DFT results

DFT (r2SCAN) predicts that TiV4Pt5 [P4/mmm] has an electronic density of states near the Fermi level (within about 0.2 eV) of 0.701 states/eV per atom.